HSE06 gives Ga3AlPSb3 (Amm2) a calculated smallest direct gap of 0.217 eV.

LDA predicts that rhombohedral CaO6PdSb2 (R3) (on the lattice of CaPdBi2O6) has a calculated smallest direct gap of 0.864 eV.